First-principles data

Within ωB97M-V/SMD//B3LYP-D4 with 12 explicit outer waters and a learned potential's vibrations, the aqueous conversion of [Cu(C2H3O2)2]⁻ (linear, singlet, ligand bound by 2 carboxyl O) to [Cu(C2H3O2)2(H2O)2]⁻ (tetrahedral, singlet, ligand bound by 2 carboxyl O) (balanced by liquid water; ligand, in any protonation state: acetate) (remark: not checked against measurements; unsure by about 10 kJ/mol) is found to have a standard-state Gibbs free energy change (25 °C) of 1.0 kJ/mol.

Within TASK on r2SCAN geometries, Ce-doped InGaZnO₄ (R3m, 11.1% of Ga sites substituted, 1.4×10²¹ cm⁻³) (crystal with Ga and Zn in separate layers, periodic array of neutral dopants, at the undoped r2SCAN lattice, no spin-orbit coupling) (remark: not checked against measurements; one dopant per cell can't show mixed charge states; dopant states pin the Fermi level, so the carrier count is an estimate) is found to have a no. of mobile electrons per dopant atom of 0.19.

Within LAK on r2SCAN geometries, a Zn atom (bonded to 4 O at 1.94 to 2.01 Å) in a-InGaZnO₄ (cooling rate 3 K/ps) (defect-free, quenched sample 3) (remark: such values missed their lab check; a learned potential made the glass) is found to have a C_Q (e²qQ/h) of ⁶⁷Zn of 15.9 MHz.

A Ga atom (bonded to 4 O at 1.81 to 1.89 Å) in non-crystalline In–Ga–Zn oxide with [In]:[Ga]:[Zn] = 4:1:1 (defect-free, quenched sample 2) was studied in DFT (r2SCAN) (remark: such values missed their lab check; a learned potential made the glass), where its ⁷¹Ga QCC (C_Q) equals -12.9 MHz and its quadrupolar asymmetry equals 0.33.